| crystal | symmetry | system | theory | remark | result |
|---|---|---|---|---|---|
| ZrSiO4 | I41/amd | B on Si's site | HSE06 | a further charge may be stable; not checked against measurements | lowest stable charge state q -1 e |
| AlN:O in the held-flat layered hexagonal structure, O on 6.25% of anion sites, compensating cation vacancies on 2.08% of cation sites | - | clamped to the wurtzite phase's (0001) plane at -2% biaxial strain, Al47N45O3 cell | r²SCAN+rVV10 | - | mean Al charge state from Bader partitioning, positive for electron loss 2.53 e; mean N charge state from Bader partitioning, positive for electron loss -2.53 e; mean O charge state from Bader partitioning, positive for electron loss -1.74 e |
| Al4Sb3As | P-43m | Mn on Al's site, an ordered alloy, in the growth that favours it most, with chemical potentials relative to the elements of -0.43 eV for Mn and -0.3 eV for Al | r²SCAN+rVV10 with HSE06 band edges | the defect may not keep this charge in a larger cell; not checked against measurements | E<sub>f</sub>(q = -2, E<sub>F</sub> = E<sub>VBM</sub>) 3.79 eV |
| HfO2 | Pca21 | interstitial O, net spin 0 μB at charge +2 and 1 μB at charge +1, in a metastable form at charge +1 | HSE06 + one-dimensional multiphonon theory | a lower electronic state was found; one charge is never the lowest (negative U); the carrier changes its orbital on the way; such values missed their lab check badly, and real capture can be far faster | hole capture cross section by direct multiphonon emission at 300 K for the defect in charge state +1 1.8e-17 cm²; hole capture cross section by direct multiphonon emission at 150 K for the defect in charge state +1 3.5e-18 cm²; hole capture cross section by direct multiphonon emission at 450 K for the defect in charge state +1 3.9e-17 cm²; nonradiative hole capture coefficient at 300 K, direct multiphonon emission, for a centre initially in charge state +1 1.2e-10 cm³/s; thermal activation energy of σ<sub>p</sub> near 300 K, hole capture by the defect in charge state +1 0.05 eV |
| lone Ge ad-atom directly on NiAl(110), with no layer in between | - | - | rev-vdW-DF2 | the same calculation in r2SCAN+rVV10 missed its lab check on barriers | lowest-barrier direction's hop activation energy 0.340 eV; surface migration energy by the hopping mechanism, second easiest direction 0.545 eV |
| WBr5* → WBr4* + Br* on Cl-precovered, Si-terminated tetragonal WSi2(112) (6.4 Cl/nm²) | - | surface cell area 1.24 nm² | harmonic transition-state theory on optB88-vdW//rev-vdW-DF2 | the same calculation in rev-vdW-DF2 missed its lab check on clean surfaces' barriers; the layer has a lower arrangement that the search missed; the surface itself rearranges; the layer rearranges into a higher form than its reference, and a lower one may exist; may include a further rebuilding of the surface; any barrier to entering the layer is left out; may be too fast, as any rise to the separated fragments isn't counted | log10 γ (reaction probability per gas-phase collision with the surface, no blocking by the layer, 300 °C) -0.2 |
| a-In–Ga–Zn–O with cation ratio In:Ga:Zn = 3:2:1 | - | O atom (bonded to 3 In and 1 Zn; 3.46 Å from the defect) at an O vacancy (charge 0; the missing O was bonded to 2 In, 1 Ga and 1 Zn; nearest metals Ga at 1.5 Å, In at 2.1 Å, In at 2.6 Å, Zn at 2.9 Å and Zn at 3.0 Å) | r²SCAN | such values missed their lab check; a learned potential made the glass | ¹⁷O QCC (C_Q) 2.32 MHz; EFG tensor asymmetry 0.86 |
| loss of one H atom from adsorbed CH<sub>3</sub>NH<sub>2</sub> to the surface, forming CH<sub>2</sub>NH<sub>2</sub>* and H*, on Si-terminated Mo<sub>5</sub>Si<sub>3</sub>(110) | - | - | optB88-vdW//rev-vdW-DF2 | not checked against measurements | reaction energy at infinite separation of the adsorbed species -0.15 eV |
| α-cristobalite SiO2(101) with 4.9 single silanols per nm² | - | Sn atom (in C6H18SbSi2Sn; bonded to Sb, and to O of the surface) of the adsorbed product of the step O-SnCl* + Sb(SiMe3)3 → O-Sn(Sb(SiMe3)2)* + SiMe3Cl (earlier: SnCl2 binds at O-H and loses Cl as HCl), coverage 0.61 per nm² | HSE06 ΔSCF on r²SCAN+rVV10 geometries | not checked against measurements; the product may have lower forms; less sure, as electrons probably drifted into a level that the hole pulls down | E<sub>B</sub>(Sn 3d5/2) − E<sub>B</sub>(Sn 3d5/2 of Sn bonded to 2 Cl in gas-phase SnCl<sub>2</sub>) -2.59 eV |
| hexagonal Ru | P6<sub>3</sub>/mmc | (0001) cleavage with Ta replacing Ru atoms at the fracture plane, Γ_Ta = 3.95 nm⁻² (1 per 4 primitive 2D cells), cell charge q = 0, cleaved between atomic planes spaced by 2.13 Å | r²SCAN+rVV10 on r²SCAN geometries | the same calculation in r2SCAN missed its lab check | E<sub>seg</sub> per Ta atom (bulk → relaxed cleavage surface, negative values weaken cohesion) -0.06 eV; relative change in relaxed W<sub>sep</sub> vs. the pure crystal -0.6 % |
| magnesium at the coincidence interface joining Ru(0001) to β-Si<sub>3</sub>N<sub>4</sub>(0001) | - | 1.58 nm² of interface per solute atom, surface cell ratio 25:3, relative rotation 30°, residual Si<sub>3</sub>N<sub>4</sub> strain 2.6% / 2.6% | r²SCAN | not checked against measurements; an idealized interface, with no sites tried inside the Si3N4; the fracture surfaces are metastable; includes a transfer of charge that parted faces wouldn't have | surface segregation energy, substitutional solute in bulk Ru to the Si<sub>3</sub>N<sub>4</sub> fracture surface, negative if bound -2.58 eV |
| regular Hf-O bond near the interface of monoclinic HfO<sub>2</sub>(001) on amorphous SiO<sub>2</sub> | - | 0.1 Å into the monoclinic HfO2 from interface 2, total charge 0, reaction: among the atoms of Hf-O + H2, a step that breaks Si-O and H-H and forms Si-H, Si-O and O-H | r²SCAN+rVV10 | one path at one site in one model; not checked against measurements | energy difference between final and initial states, E<sub>f</sub> − E<sub>i</sub> 1.40 eV |
| the reaction Si2H6* → SiH3SiH2* + H* on Ir(211) precovered with 1.6 hfac per nm² | - | 1.82 nm² cell, hfac: hexafluoroacetylacetonate | harmonic transition-state theory on optB88-vdW//rev-vdW-DF2 | the same calculation in rev-vdW-DF2 missed its lab check on clean surfaces' barriers; it may split as it lands | log10 k<sub>f</sub>(200 °C) in s⁻¹ 8.4; log10 k<sub>f</sub>(300 °C) in s⁻¹ 8.9; log10 k<sub>f</sub>(400 °C) in s⁻¹ 9.2 |
| Si vacancy with added H near the interface of SiO2 on Si(001) (model 3) | - | 3.4 Å deep in Si, measured from interface 1 | HSE06 | one site in one model; its rebonding leaves an atom further out short of a bond; this method missed its lab check | one third of the trace of the 29Si hyperfine tensor A, atom with the most spin, charge state 0 -196.7 MHz |
| single Al adatom at an A step (with a square microfacet) of Mg(0001) | - | - | PBEsol | the same calculation in r2SCAN+rVV10 missed its lab check on metal adatoms; the adatom is metastable, as it's lower once it enters or rearranges the surface | adatom adsorption energy at the lower step edge, referenced to the isolated atom (negative if bound) -3.373 eV |
| homogeneous gas-phase protolytic reaction between SiCl(CH<sub>3</sub>)<sub>3</sub> and CH<sub>3</sub>SH producing Si(CH<sub>3</sub>)<sub>3</sub>(SCH<sub>3</sub>) and HCl | - | - | ωB97X-D3(BJ) | - | change in entropy from reactants to products at 298 K and 1 bar -10.8 J/(mol K); vibrational zero-point term in Δ<sub>r</sub>H -4.2 kJ mol⁻¹ |
| V_N–O complex near the Si<sub>3</sub>N<sub>4</sub>/polar Al<sub>0.25</sub>Ga<sub>0.75</sub>N interface | - | interface 1: metal-face Al<sub>0.25</sub>Ga<sub>0.75</sub>N(0001)/Si<sub>3</sub>N<sub>4</sub>, 1.4 Å into Al<sub>0.25</sub>Ga<sub>0.75</sub>N | TASK | one site in one model; shallow levels aren't counted | sole stable charge state within the Al<sub>0.25</sub>Ga<sub>0.75</sub>N band gap 1 e |
| Ga-Zn-O in the amorphous phase (Ga:Zn at. ratio 1:1) | - | O atom (bonded to 2 Ga and 2 Zn; 3.37 Å from the defect) at an O vacancy (charge +2; the missing O was bonded to 1 Ga and 3 Zn; nearest metals Ga at 2.2 Å, Zn at 2.7 Å, Zn at 2.8 Å, Zn at 2.8 Å and Zn at 3.1 Å) | HSE06 on r²SCAN geometries | such values missed their lab check; a learned potential made the glass; includes a lasting rearrangement of the glass | ¹⁷O QCC (C_Q) -1.89 MHz |
| amorphous In-Ga-Zn oxide (In:Ga:Zn = 3:1:1) | - | O atom (bonded to 4 In at 2.09 to 2.29 Å), defect-free, quenched sample 8 | r²SCAN with semicore states | such values missed their lab check; a learned potential made the glass | ¹⁷O QCC (C_Q) 3.10 MHz |
| amorphous In-Zn oxide (In:Zn = 5:1) | - | O atom (bonded to 4 In; to 3 In without the defect; 2.79 Å from the defect) at interstitial H (charge -1; as H on metal; nearest metals In at 1.9 Å, In at 2.0 Å, Zn at 2.7 Å, In at 3.2 Å and In at 3.4 Å) | r²SCAN | such values missed their lab check; a learned potential made the glass; usually not the lowest form at this charge | ¹⁷O QCC (C_Q) -3.23 MHz; EFG tensor asymmetry 0.76 |
| amorphous In-Ga-Zn oxide (In:Ga:Zn = 1:1:2) | - | O atom (bonded to 1 In and 3 Zn; 3.02 Å from the defect) at an O vacancy holding one H (charge -1; as H on metal; the missing O was bonded to 1 In, 1 Ga and 2 Zn; nearest metals In at 2.0 Å, Zn at 2.0 Å, Zn at 2.1 Å, Ga at 2.2 Å and Zn at 3.4 Å) | HSE06 on r²SCAN geometries | such values missed their lab check; a learned potential made the glass; metals trap two of the electrons, and in HSE06 such forms are almost never as stable as charge +1 | ¹⁷O QCC (C_Q) 4.25 MHz |
| ZrCpCl3 adsorbed on Al-terminated D023-ZrAl3(110) | - | - | detailed balance with unit sticking on r²SCAN+rVV10//rev-vdW-DF2 | the same calculation in rev-vdW-DF2 missed its lab check on binding energies | log10(k<sub>d</sub>/s⁻¹) for desorption at 200 °C 0.8; log10(k<sub>d</sub>/s⁻¹) for desorption at 300 °C 3.8; log10(k<sub>d</sub>/s⁻¹) for desorption at 400 °C 5.9 |
| Ga-Zn-O in the amorphous phase (Ga:Zn at. ratio 2:1) | - | Ga atom (bonded to 4 O; 3.84 Å from the defect) at interstitial H (charge -1; as a hydroxyl; nearest metals Ga at 2.4 Å, Ga at 2.6 Å, Ga at 2.9 Å, Zn at 3.0 Å and Ga at 3.1 Å) | LAK on r²SCAN geometries | such values missed their lab check; a learned potential made the glass; metals trap two of the electrons | quadrupole interaction constant C_Q of the ⁷¹Ga nucleus 24.7 MHz |
| the aqueous cleavage of the Si-N bond of Si(NHSiH3)(NH2)2-NH2 (a cluster model of silicon nitride) by HF with HCl | - | 3 further explicit waters, etchant at 1 mol/L, its parts already together, associative path | ωB97M-V/C-PCM//B3LYP-D4 | this method missed its lab check; the change with temperature is unreliable; ωB97M-V's Si-N barriers are far below those from measured etch rates | log10 of the pseudo-first-order Eyring rate constant per bond in s⁻¹ at 80 °C and 1 mol/L preassociated etchant 8.4 |
| a Si dangling bond (backed by three C) with N in place of the Si near the interface of SiO2 on 4H-SiC(11-20) | - | 0.8 Å into the 4H-SiC from interface 2 | HSE06 | one site in one model; this method missed its lab check | one third of the trace of the 14N hyperfine tensor A, atom with the most spin, charge state +1 40.7 MHz |
| polar orthorhombic (Pca21) Hf0.5Zr0.5O2 with Ba on 3.12% of the cation sites and Ta on 6.25% of the cation sites | - | stress-free, one quasi-random Zr15Hf14Ta2BaO64 cell, single domain, axis 1 the long one and 3 along the polarization as counted from fluorite | HSE06 | not checked against measurements | elastic constant C<sub>11</sub> 325 GPa; elastic constant C<sub>22</sub> 387 GPa; elastic constant C<sub>33</sub> 373 GPa; elastic constant C<sub>23</sub> 128 GPa; elastic constant C<sub>13</sub> 92 GPa; elastic constant C<sub>12</sub> 128 GPa |
| In-Lu co-doped h-BN-like AlN (8.33% In, 8.33% Lu of cation sites), constrained to be planar | - | zero stress, one Al<sub>40</sub>In<sub>4</sub>Lu<sub>4</sub>N<sub>48</sub> special quasirandom structure (SQS) | r²SCAN+rVV10 | not checked against measurements | a-axis lattice constant 3.373 angstrom; c lattice parameter 4.305 angstrom |
| substitutional Zn on an Hf site near the amorphous HfO<sub>2</sub>/amorphous InGaZnO<sub>4</sub> interface | - | a-HfO<sub>2</sub> side of interface 2, 5.5 Å in, bonded to 7 O, E<sub>F</sub> = E<sub>VBM</sub> of amorphous InGaZnO<sub>4</sub>, against elemental hcp Zn and hcp Hf | r²SCAN | one site in one model; not checked against measurements | formation energy, charge state 0 9.37 eV; formation energy, charge state -1 10.42 eV; formation energy, charge state -2 11.11 eV |
| gaseous La(NMe2)2(OH) | - | name: bis(dimethylamido)(hydroxo)lanthanum | ωB97X-D3(BJ) | - | length of the shortest bond between central La and ligand N 2.300 angstrom; max. central atom-ligand distance d(La-N) 2.312 angstrom; d(La–O) 2.203 angstrom; angle N-La-N 119 °; angle N-La-O 120 ° |
| splitting of the silicon model compound Si(OH)<sub>3</sub>-SiH<sub>2</sub>F at the Si-Si bond by HF in water | - | with 3 extra explicit water molecules and 1 M etchant, via an associative route | PBE0-D3(BJ)/SMD//B3LYP-D4 | this method missed its lab check; the change with temperature is unreliable | log₁₀(k<sub>TST</sub>/s⁻¹) per bond (80 °C, [etchant] = 1 M) -0.5 |
| Si(001)-2×1 with H termination | - | reaction CH3(g) + H* → CH4(g) (abstraction by a radical) at a surface Ge atom next to Si, simulation cell of area 2.36 nm² | r²SCAN+rVV10 | its k-points omit Γ, so the gap may be too wide | ε<sub>HOMO</sub> of the starting slab relative to the vacuum level -5.38 eV; slab LUMO energy relative to vacuum before the reaction step -3.39 eV; post-reaction HOMO level of the slab relative to E<sub>vac</sub> (any gaseous by-product removed) -5.09 eV |
| cyclo-CCHCHCHCHCH_ads at the Si/Ti-terminated Ti<sub>5</sub>Si<sub>3</sub>(0001) surface | - | - | rev-vdW-DF2 | the program warned about an electronic state | minimum bond length from adsorbed-species carbon to surface titanium 2.20 angstrom; longest C–C bond in the adsorbed species 1.44 angstrom |